Simulation summary

HSE06+D3(BJ) predicts that interstitial H near the interface of amorphous Al2O3 on SnO(001) (5.3 Å into the SnO from interface 2, bonded to 1 O at charge +1, bonded to 2 Sn at charge -1) (remark: one site in one model; this method missed its lab check) has an isotropic Sn-119 hyperfine coupling constant of the atom with the largest spin density, charge state 0 of -4895.0 MHz.